First-principles data

the Mo3Si film grown by thermal ALD from sequential Mo(CO)6 and Si3H8 exposures, in that order, on Si-terminated Mo3Si(110) (doses: 10 Pa for 2 s then 100 Pa for 10 s, with 5 s purges) was studied in a mean-field microkinetic model on optB88-vdW//rev-vdW-DF2 (worse than guessing on published processes) (remark: this model missed its lab check; growth from the precursor alone may be false; the model has no sink for the precursor's carbon, so any that stays limits growth; no growth of Mo3Si; that may be false, as this functional puts deposition too far uphill), where its net Mo growth per cycle at 100 °C equals 0.00 atoms/nm², its net Si growth per cycle at 100 °C equals 0.00 atoms/nm², its net Mo growth per cycle at 200 °C equals 0.0052 atoms/nm², its net Si growth per cycle at 200 °C equals 0.010 atoms/nm², its net Mo growth per cycle at 300 °C equals 0.018 atoms/nm² and its net Si growth per cycle at 300 °C equals 0.035 atoms/nm².
Within LAK + Boltzmann transport with a constant mean free path, D019 WIr3 in P63/mmc (r2SCAN structure) (remark: the same calculation in r2SCAN missed its lab check; a component's sign depends on the scattering that is assumed) is found to have an ordinary Hall coefficient R0 at 295 K in a weak field parallel to a (negative for electron-like carriers) of -1.12 ×10⁻¹⁰ m³/C, a RH (ordinary, B → 0, B ∥ c, T = 295 K, negative if electron-like) of 2.86 ×10⁻¹⁰ m³/C and a 295 K ordinary Hall coeff. (low field, avg. over directions, − for electrons, + for holes) of 0.209 ×10⁻¹⁰ m³/C.
Within GGA-PBEsol, tetragonal ZrO2 (P42/nmc) (clamped to the polar phase's (001) plane at +1% biaxial strain, in its own lowest orientation) (remark: the same calculation in r2SCAN+rVV10 missed its lab check) is found to have an energy relative to the polar o-phase (Pca2_1) film of 38.1 meV per formula unit.
A H interstitial defect next to a H interstitial defect in monoclinic hafnium(IV) oxide (charge +1, spin 1/2, about C1 symmetry, nucleus: Hf with 7 O at 2.05 to 2.24 Å, 3.33 Å from the atom with the most spin) was studied in PBEsol on HSE06 geometries (remark: this charge is never the stable one), where its spin-up minus spin-down electron count in the atom's Voronoi cell equals 0.039 electrons.
Within DD-r²SCAN, an O dopant on a C site next to a vacancy on the Si sublattice in 4H-carborundum in P6_3mc (on the hexagonal site of C and the quasi-cubic site of Si, net spin 2 μB at charge 0 and 1 μB at charge -1) (remark: from an extrapolated curve; such barriers missed their lab check, and real ones can be far lower) is found to have a ΔEb for electron capture, q = 0 (classical, from potential energy curves along the configuration coordinate) of 0.79 eV.
Within ωB97M-V//ωB97X-D3(BJ), gaseous MnOCl⁺ (rearranged, cation of: chlorooxomanganese) (remark: a ground state's spin is unsure) is found to have a spin multiplicity of the ground state of 6.
Within r²SCAN+rVV10, orthorhombic Pca2_1 Hf0.5Zr0.5O2 doped with Si on 3.12% of the cation sites, with uncompensated vacancies on 3.12% of the O sites (stress-free, one quasi-random Zr16Hf15SiO62 cell) is found to have an effective coordination number of silicon of 2.0, an average bond length of Si of 1.793 Å, an effective coordination number of hafnium of 6.6, an average bond length of Hf of 2.129 Å, an effective coordination number of zirconium of 6.6 and an average bond length of Zr of 2.142 Å.
Within r²SCAN, an O atom (bonded to 1 In and 2 Zn; to 3 In and 1 Zn without the defect; 1.33 Å from the defect) at interstitial H (charge -1; as a hydroxyl; nearest metals Zn at 2.2 Å, In at 2.4 Å, Zn at 2.5 Å, In at 2.6 Å and Zn at 2.6 Å) in amorphous In-Zn mixed oxide with a molar In-to-Zn ratio of 1:3 (remark: not checked against measurements; a learned potential made the glass; it may ionize in a larger cell; metals trap two of the electrons, and in HSE06 such forms are almost never as stable as charge +1; includes a lasting rearrangement of the glass; without the cell's charged background, about 0.2 eV higher per unit of positive charge; with the core hole its sign may differ) is found to have an O 1s XPS binding energy shift (initial-state approximation) referenced to the mean of all O sites in the defect-free film of -0.47 eV and a defect-induced initial-state shift in the O 1s binding energy of the same atom of -0.43 eV.